Computed values

- model structure 3 for the SiO2-on-Si(001) system, regular Si-Si bond with added S (charge 0; 1.5 Å into the Si from the interface; nearest its centre are S at 0.8 Å, Si at 1.8 Å and Si at 1.8 Å) in a stack: PBEsol on HSE06 geometries (remark: atoms' shifts narrowly missed their lab check; one small model of the interface) defect-induced ΔE_B(Si 2p) (initial state, averaged over 2 atoms 1.8 Å from the defect center) 0.47 eV, defect-induced initial-state O 1s core-level shift for one atom 2.5 Å from the defect center 0.32 eV, defect-induced ΔE_B(O 1s) (initial state, one atom 2.6 Å from the defect center, lower of 2 distinct values there) 0.06 eV, defect-induced O 1s core-level binding energy shift (initial-state approximation, single atom at 2.6 Å from the defect centre, higher-valued of 2 groups there) 0.17 eV, defect-induced initial-state Si 2p core-level shift for one atom 3.3 Å from the defect center 0.04 eV, defect-induced initial-state Si 2p core-level shift for one atom 3.4 Å from the defect center -0.08 eV